DFT results

[MACE-MPA-0 (machine-learned potential)] PbPtO4 (#65): minimum optical phonon frequency ω_min at the Γ point (imaginary modes negative) = -65.73 cm-1
[PBEsol] BVO4 (#82): minimum optical phonon frequency ω_min at the Γ point (imaginary modes negative) = 76.50 cm-1
[PBEsol] Li2MgCdN2 (#160), on the lattice of Li2MgZnN2: minimum optical phonon frequency ω_min at the Γ point (imaginary modes negative) = 172.0 cm-1
[LDA] Pb3SnO6 (#148), at 6 GPa: minimum optical phonon frequency ω_min at the Γ point (imaginary modes negative) = 58.40 cm-1
[MACE-MPA-0 (machine-learned potential)] EuCuCoP2 (#119): minimum optical phonon frequency ω_min at the Γ point (imaginary modes negative) = 109.7 cm-1
[PBEsol] Na2YBiTe4 (#10), +1% biaxial strain in the (100) plane: minimum optical phonon frequency ω_min at the Γ point (imaginary modes negative) = 35.21 cm-1, average high-frequency dielectric constant = 10.01, mean long-wavelength refractive index = 3.164
[r2SCAN] Sc4Au3In (#166), at 3 GPa: minimum optical phonon frequency ω_min at the Γ point (imaginary modes negative) = 24.43 cm-1
[r2SCAN] AuAl (P-6m2): minimum optical phonon frequency ω_min at the Γ point (imaginary modes negative) = 181.5 cm-1
[HSE06] GaAlBi2 (#160): minimum optical phonon frequency ω_min at the Γ point (imaginary modes negative) = 34.42 cm-1
[SevenNet-0 (machine-learned potential)] CaMgPt2Al (#119): minimum optical phonon frequency ω_min at the Γ point (imaginary modes negative) = 75.88 cm-1
[SevenNet-0 (machine-learned potential)] Nb4CuSn (I422): minimum optical phonon frequency ω_min at the Γ point (imaginary modes negative) = 71.45 cm-1
[PBEsol] CrB-type niobium monoboride, -0.8% biaxial strain in the (001) plane: minimum optical phonon frequency ω_min at the Γ point (imaginary modes negative) = 230.7 cm-1
[r2SCAN] Rb2LiRhBr6 (#164), +3% uniaxial strain along [11-20], other dimensions held: minimum optical phonon frequency ω_min at the Γ point (imaginary modes negative) = 20.44 cm-1, average high-frequency dielectric constant = 3.326, mean long-wavelength refractive index = 1.824
[SG4] Zn5STe4 (I-4): minimum optical phonon frequency ω_min at the Γ point (imaginary modes negative) = 61.06 cm-1, average high-frequency dielectric constant = 8.585, mean long-wavelength refractive index = 2.930
[r2SCAN] HfZr5Rh4Cu2 (#107), +4.5% biaxial strain in the (110) plane: minimum optical phonon frequency ω_min at the Γ point (imaginary modes negative) = 34.59 cm-1
[PET-OMAD-S (machine-learned potential)] AlIn2Te2S2 (#8): minimum optical phonon frequency ω_min at the Γ point (imaginary modes negative) = 39.19 cm-1
[HSE06] Cs2SrCaI2Br4 (I4/mmm), on the lattice of Cs2SrMnI2Br4: minimum optical phonon frequency ω_min at the Γ point (imaginary modes negative) = -39.06 cm-1
[SevenNet-0 (machine-learned potential)] GaAl6N4As3 (#160) (remark: doubtful: it relaxed to a cell whose proportions differ from the given one's by over 8%): minimum optical phonon frequency ω_min at the Γ point (imaginary modes negative) = 23.57 cm-1
[AM05] Cs2NaCdF6 (#225): minimum optical phonon frequency ω_min at the Γ point (imaginary modes negative) = 52.56 cm-1
[GAM] InGa2P3 (#119): minimum optical phonon frequency ω_min at the Γ point (imaginary modes negative) = 89.28 cm-1
[MACE-MPA-0 (machine-learned potential)] Fe3Cu (I4/mmm): minimum optical phonon frequency ω_min at the Γ point (imaginary modes negative) = 136.7 cm-1
[PET-MAD-S 1.6+D3(BJ) (machine-learned potential)] Sb4S3SeTe2 (#160): minimum optical phonon frequency ω_min at the Γ point (imaginary modes negative) = 20.24 cm-1
[r2SCAN] NbRh2Al3 (P4/mmm), +1% biaxial strain in the (001) plane: minimum optical phonon frequency ω_min at the Γ point (imaginary modes negative) = 114.6 cm-1
[SevenNet-l3i5 (machine-learned potential)] Cr2Rh (#227): minimum optical phonon frequency ω_min at the Γ point (imaginary modes negative) = 154.5 cm-1